1. tetragonal Ru₂Ni₃PtAl₆ (P4/mmm), substitutional Ge on the Al site (Ge_Al) (site 1 of 3), 8.33% Ge: r2SCAN+SOC density of states within about 0.4 eV of the Fermi level 0.392 states/eV per atom
2. tetragonal Ba₂S (P4/nmm), substitutional Se on the S site (Se_S), 1 in 8: r2SCAN lattice constant a 4.571 Å, lattice constant c 12.84 Å, mean distance from the doped site to its 6 nearest neighbours 3.266 Å, change in volume per atom 1.014 %
3. monoclinic Zr₂Sn₃S₇Se₃ (Cm), sheet, 1 layer: r2SCAN+rVV10 ionization energy 6.54 eV
4. tetragonal LaNi₄Ge₂ (I4/mcm): r2SCAN density of states within about 0.4 eV of the Fermi level 0.674 states/eV per atom